compound; symmetry; system; theory; remark; result
tetragonal disilicon carbide(110) surface; I41/amd, No. 141; 6.9 Å slab; HSE; -; D(E) averaged from about 0.2 eV below to about 0.2 eV above E_F 0.119 states/eV per atom
tetragonal PtBaSi3(100) surface; I4mm, No. 107; 6.6 Å slab; r²SCAN; -; D(E) averaged from about 0.2 eV below to about 0.2 eV above E_F 0.488 states/eV per atom
tetragonal Sn3Y5(101) surface; I4/mcm, No. 140; 13.5 Å slab; HSE; -; D(E) averaged from about 0.2 eV below to about 0.2 eV above E_F 0.729 states/eV per atom
monoclinic Al2Zn3Pd2(100) surface; C2/m, No. 12; 8.7 Å slab; GGA-PBEsol; -; D(E) averaged from about 0.2 eV below to about 0.2 eV above E_F 0.381 states/eV per atom
SnPd2Ca; -; film with its surfaces parallel to the (100) planes, thickness ≈ 8 Å, indices referred to the ordered cell, Ge substituted for the outermost Sn; GGA-PBEsol; -; D(E) averaged from about 0.2 eV below to about 0.2 eV above E_F 0.521 states/eV per atom
orthorhombic Mo3GeSi5(110) surface; Imm2, No. 44; 12.2 Å slab; LDA; -; D(E) averaged from about 0.2 eV below to about 0.2 eV above E_F 0.344 states/eV per atom
triclinic MoTi5; P-1, No. 2; -; r2SCAN+SOC; -; D(E) averaged from about 0.2 eV below to about 0.2 eV above E_F 1.129 states/eV per atom
PtPd2Ag6; C2/m; (100) surface, 8.4 Å film; r²SCAN; -; D(E) averaged from about 0.2 eV below to about 0.2 eV above E_F 0.310 states/eV per atom
tetragonal Zn3Au2Nb(101) surface; P4/mmm, No. 123; 11.1 Å slab; HISS; -; D(E) averaged from about 0.2 eV below to about 0.2 eV above E_F 0.374 states/eV per atom
orthorhombic RuYSi(010) surface; Pnma, No. 62; 8.6 Å slab; LDA; -; D(E) averaged from about 0.2 eV below to about 0.2 eV above E_F 0.750 states/eV per atom
tetragonal CoCr2B2(101) surface; P4/mbm, No. 127; 9.1 Å slab; HSE; -; "D(E) averaged from about 0.2 eV below to about 0.2 eV above E_F 0.179 states/eV per atom; electron spin polarization in an energy window around E_F 13.59 %; largest atomic spin magnetic moment 3.363 μB"
rhombohedral ordered Hf1.5Zr0.5CN(11-20) surface; R3m, No. 160; 8.1 Å slab; GGA-PBEsol; -; D(E) averaged from about 0.2 eV below to about 0.2 eV above E_F 0.304 states/eV per atom
rhombohedral AlCu2Ba(11-20) surface; R-3m, No. 166; 12.8 Å slab; r²SCAN; doubtful; D(E) averaged from about 0.2 eV below to about 0.2 eV above E_F 0.692 states/eV per atom
tetragonal In4MgSr5; P4/mmm, No. 123; -; GGA-PBEsol; -; "D(E) averaged from about 0.2 eV below to about 0.2 eV above E_F 0.578 states/eV per atom; Voigt–Reuss–Hill shear modulus 15.85 GPa; VRH-averaged elastic modulus E 40.23 GPa; stiffness matrix element C11 36.32 GPa; stiffness matrix element C12 25.05 GPa; stiffness matrix element C13 25.11 GPa"
orthorhombic YB; Cmcm, No. 63; -; HISS; -; "D(E) averaged from about 0.2 eV below to about 0.2 eV above E_F 0.482 states/eV per atom; mean magnitude of the group velocity on the Fermi surface 5.173 10⁵ m/s"
AuSrP; -; film with its surfaces parallel to the (100) planes, thickness ≈ 8 Å, indices referred to the ordered cell, Hg substituted for the outermost Au; r²SCAN; -; D(E) averaged from about 0.2 eV below to about 0.2 eV above E_F 0.438 states/eV per atom